When the (10-10) surface plane of ScAl5N6 (No. 157) (14.3 Å thick layer) is calculated with PBEsol, the ionization energy is 5.96 eV.
When the (100) surface of BaSrRu2O6 (I-42m) (11.1 Å film) is calculated with HSE06 (remark: doubtful), the conduction band minimum below the vacuum level is 4.27 eV.
We ran r2SCAN+rVV10 on Te substituting for S (site 4 of 4) in a sheet of Hf3TiS4Se4 (1 in 12) and found that its conduction band minimum below the vacuum level is 5.43 eV.
We ran PET-OMAD-S (machine-learned potential) on BaSrGe3 (No. 63) and found that its isotropic shear modulus μ (Hill approximation) is 20.17 GPa, its isotropic Young's modulus in the Voigt–Reuss–Hill (VRH) scheme is 51.71 GPa, its ν (Hill average) is 0.282, its aggregate compressional wave velocity VP is 3.534 km/s, its vt (polycrystal) is 1.947 km/s and its Debye temperature ΘD from the average sound velocity is 213.7 K.
We ran r2SCAN on the (001) surface plane of CaMg4Ag2 (No. 136) (9.1 Å thick layer) (remark: doubtful) and found that its DOS within ~0.2 eV of EF is 0.322 states/eV per atom.
We ran HSE06 on the (001) surface plane of Mn4Al3 (No. 139) (10.4 Å thick layer) and found that its DOS within ~0.2 eV of EF is 0.624 states/eV per atom.
We ran r2SCAN+SOC on a Ti dopant on a Mo site in MoFeGa (No. 189) (1 of 9 replaced) (remark: doubtful: the average over energy may be far from the value at the Fermi level itself, and can even change the other way) and found that its DOS within ~0.4 eV of EF is 0.466 states/eV per atom.
We ran SOGGA on a (110)-cut slab of Rb2MnCu2Te4 (slab thickness of about 8 Å, indexed in the ordered cell, Te atoms nearest the surface replaced with Se) and found that its highest spin moment of any atom is 3.093 Bohr magnetons.
We ran HSE06 on neutral antisite Si on the Mg sublattice in Mg3RhAl3Si2 (No. 157) (pure-element reservoirs, 54-atom supercell) (remark: doubtful: it includes the strain energy of another functional's geometry) and found that its defect formation energy is 1.06 eV.
When a Sn dopant on a Tl site in YPdTl (No. 157) (1 of 9 replaced) is calculated with r2SCAN, the a is 7.812 angstrom, the c lattice constant is 3.758 angstrom, the average bond length at the dopant site (4 nearest neighbors) is 2.783 angstrom and the atomic volume change ΔΩ/Ω0 is -0.296 %.
When InGaNAs (No. 156) is calculated with SevenNet-0 (machine-learned potential), the formation enthalpy is -0.05 eV atom⁻¹.
We ran PBEsol on Au5Ag2Zn5 (No. 12) and found that its DOS within ~0.4 eV of EF is 0.285 states/eV per atom.
We ran PET-OMat-S (machine-learned potential) on a Lu dopant on an Y site in YPt2Ni3 (No. 191) (1 of 6 replaced) and found that its substitution energy is -0.04 eV.
We ran r2SCAN on neutral H at an interstitial site in SrPd2Ga (No. 194) (32 atoms per supercell) and found that its DOS within ~0.4 eV of EF is 0.409 states/eV per atom.
We ran SevenNet-l3i5 (machine-learned potential) on a Sb dopant on a Fe site in BaLa2FeS5 (No. 140) (1 of 4 replaced) and found that its substitution energy is 1.93 eV.
When Hf5ZrFe2 (No. 8) is calculated with SevenNet-0 (machine-learned potential), the incompressibility is 97 GPa.
We ran PET-MAD-S 1.6 (machine-learned potential) on a neutral Li interstitial in In2Ga5Sb7 (P1) (28-atom cell, from the pure elements) and found that its defect formation energy is -0.54 eV.
We ran SG4 on the (110) surface plane of Pt4Au5 (No. 139) (12.1 Å thick layer) (remark: doubtful: it includes the strain energy of another functional's geometry) and found that its specific surface energy is 2.00 J/m2.
We ran r2SCAN+D3(BJ) on a 2D sheet of TaPdTe2 (No. 14) (layer number N = 1) and found that its mean nearest-neighbour distance is 2.689 angstrom, its vertical height h between the lowest and highest atoms is 4.806 angstrom, its a is 6.382 angstrom and its b-axis length is 8.296 angstrom.
We ran HSE06 on the (11-20) surface plane of ZrNb2WN4 (No. 156) (4.5 Å thick layer) and found that its calculated bandgap energy is 0.00 eV.
We ran HSE06 on a neutral vacancy on the P sublattice (site 1 of 8) in Ga7AlP8 (No. 160) (48 atoms per supercell) (remark: doubtful) and found that its calculated largest spacing between adjacent energy levels near the Fermi level is 0.844 eV, its net spin magnetisation per cell is 1 Bohr magnetons and its highest spin moment of any atom is 0.167 Bohr magnetons.
We ran r2SCAN on the (010) surface plane of V3Mo2Ru (No. 65) (12.8 Å thick layer) and found that its mean nearest-neighbour distance is 2.560 angstrom, its film thickness (nucleus to nucleus) is 10.74 angstrom and its shortest interatomic contact is 2.506 angstrom.
We ran LAK on Sc6CuSe2 (No. 189) (remark: doubtful: it includes the strain energy of another functional's geometry) and found that its formation enthalpy is -0.69 eV atom⁻¹.
When Co substituting for Cr in a sheet of CrPS3Te (1 in 6) is calculated with HSE06, the calculated largest spacing between adjacent energy levels near the Fermi level is 1.914 eV, the calculated energy gap between occupied and unoccupied states is 1.914 eV, the net spin magnetisation per cell is 15 Bohr magnetons and the highest spin moment of any atom is 3.105 Bohr magnetons.
We ran r2SCAN on the (110) surface plane of Fr2RbLuF6 (No. 225) (10.2 Å thick layer) and found that its conduction band minimum below the vacuum level is 1.42 eV.
When the (101) surface plane of VIr3In2 (No. 123) (8.4 Å thick layer) is calculated with PBEsol, the calculated bandgap energy is 0.00 eV.
When the (100) surface plane of CaPdBi (No. 62) (14.8 Å thick layer) is calculated with PET-OMat-S (machine-learned potential), the specific surface energy is 0.67 J/m2.
When an O dopant on a C site in Zr3AlC2 MAX phase (x_O = 25%) is calculated with BLYP, the DOS within ~0.4 eV of EF is 0.389 states/eV per atom.
When LiAgCuTaTe4 (No. 16) is calculated with r2SCAN (remark: doubtful), the harmonic mean of the directional hole effective masses is 0.608 m0.
When Mo4Te5S3 (Cm) is calculated with rev-vdW-DF2, the harmonic mean of the directional hole effective masses is 2.046 m0 and the excess enthalpy over a mechanical mixture of R3m MoS2 and R3m MoTe2 is 25.78 meV per atom.
When a neutral vacancy on the O sublattice (site 1 of 4) in MgCd3Zn2O6 (No. 146) (24 atoms per supercell) is calculated with HSE03, the calculated largest spacing between adjacent energy levels near the Fermi level is 1.287 eV and the calculated energy gap between occupied and unoccupied states is 1.287 eV.
We ran r2SCAN on a (110)-cut slab of Ba2SrZn (approximately 8 Å thick) and found that its DOS within ~0.2 eV of EF is 1.234 states/eV per atom.